{"compound": "clean C54-TiSi2(001)", "system": "surface Ti atom (bonded to H and 8 Si, and to C of the adsorbate; level with the adsorbate-free surface's top heavy atom) beside intact adsorbed Ta(NtBu)(NEt2)3, surface concentration Γ = 0.64 nm⁻²", "method": "r2SCAN on r2SCAN+rVV10 geometries", "remark": "the thin slab distorts; the surface is metastable, as it has a lower form; partly dissociated, with a bond stretched by over 18%; at best metastable, as a reacted form is lower; a bond of the surface opens", "atoms-in-molecules (AIM) charge on Ti in the ground state [e]": 1.24, "atoms-in-molecules (AIM) charge on Ti with the core vacancy present and its charge counted [e]": 0.84}
{"compound": "vapor-phase conversion of MoI4 into MoH2I4 via H2 oxidative addition", "method": "ωB97M-V//ωB97X-D3(BJ)", "remark": "this method missed its lab check on activation energies; the saddle lies below the product", "298 K activation enthalpy for the singlet channel measured from the separated-reactant asymptote [kJ/mol]": 115.6}
{"compound": "amorphous-phase InGaZnO4", "system": "Zn atom (bonded to 4 O; 3.92 Å from the defect) at an O vacancy with one H 2.3 Å away (charge +1; as H on metal; the missing O was bonded to 1 In, 1 Ga and 2 Zn; the metals nearest to the vacant site are Ga at 2.0 Å, Zn at 2.2 Å, Zn at 2.4 Å, In at 3.0 Å and Ga at 3.1 Å)", "method": "r²SCAN", "remark": "such values missed their lab check; a learned potential made the glass", "⁶⁷Zn quadrupole coupling constant (C_Q) [MHz]": 27.8, "EFG asymmetry parameter η": 0.20}
{"compound": "In3AlAs4", "space_group": "P-43m", "system": "Pt on In's site, an ordered alloy", "method": "DD-RSH-CAM", "ZPL for capture of a valence-band hole (initial charge state -1) [eV]": 0.65}
{"compound": "α-cristobalite SiO2(101) with 4.9 single silanols per nm²", "system": "adsorbed product of the step O-GaMe2* + NH3 → O-GaMe(NH2)* + CH4 (earlier: GaMe3 binds at O-H and loses Me as CH4), coverage 0.61 per nm²", "method": "r2SCAN on r2SCAN+rVV10 geometries", "remark": "the product may have lower forms", "vacuum level with the adsorbate relative to that of the adsorbate-free surface [eV]": -0.39}
{"compound": "amorphous In2O3", "system": "O atom (bonded to 3 In; 3.81 Å from the defect) at interstitial H (charge +1; as a hydroxyl; nearest metals In at 2.5 Å, In at 2.6 Å, In at 2.7 Å, In at 2.8 Å and In at 2.9 Å)", "method": "r²SCAN", "remark": "not checked against measurements; a learned potential made the glass; without the cell's charged background, about 0.2 eV higher per unit of positive charge; with the core hole its sign may differ", "initial-state O 1s binding energy relative to the average for oxygen in the defect-free film [eV]": 0.04, "initial-state O 1s core-level binding energy shift relative to the same atom in the defect-free structure [eV]": 0.24}
{"compound": "the reaction Ta(CH3O)5(NH2)* + H* → Ta(CH3O)4(NH2)* + CH3OH* on N-terminated ε-TaN(10-11)", "method": "RPBE//rev-vdW-DF2", "transition-state energy relative to the separately adsorbed reactants [eV]": 1.54}
{"compound": "TS2 for H3PO4-assisted Si–N hydrolysis of Si(NH2)3-NHSiH3 (Si3N4 cluster model) in water", "system": "3 further explicit waters, etchant at 1 mol/L, associative path; at this point: 2 H transfers", "method": "ωB97M-V/SMD//B3LYP-D4", "Si-N WBO (bond to leaving group)": 0.81, "IAO charge on the central Si atom [e]": 1.73, "IAO-derived partial atomic charge on the N being displaced [e]": -1.18}
{"compound": "O-covered Mo(110) (2×1, 0.5 ML, threefold hollows)", "system": "band of the antisymmetric deformation of CH3 bonded to N (3 modes per cell) at the reacting site after the step SiMe3(NMe2) → SiMe3* + NMe2*, supercell cross-section 1.1 nm²", "method": "PBEsol", "remark": "not checked against measurements; the product may have lower forms", "infrared band strength per cell for out-of-plane polarisation [km/mol]": 0.4}
{"compound": "B4 OZn", "system": "Ag_Zn-Mg_Zn pair, charge 0, spin 1/2, about C1 symmetry, nucleus: Zn with 4 O at 1.96 to 1.99 Å, 3.06 Å from the atom with the most spin", "method": "PBEsol on HSE06 geometries", "⁶⁷Zn quadrupolar coupling constant CQ [MHz]": 6.14, "atomic spin population (Voronoi partitioning) [electrons]": 0.008}
{"compound": "an extra Sn atom in amorphous ZrO2", "system": "Fermi level at mid-gap", "method": "DD-PBE0 on r2SCAN geometries", "remark": "not checked against measurements; a learned potential made the glass", "ground-state charge state [e]": 4}
{"compound": "initially clean Rh(111) after adsorption of 5.4 S atoms per nm²", "system": "reaction S(g) → S(surface), 0.75 nm^2 surface supercell", "method": "r2SCAN+rVV10", "remark": "this method missed its lab check; r2SCAN+rVV10's magnetism here may be an artefact", "average reaction energy from zero to this coverage [eV]": -5.67}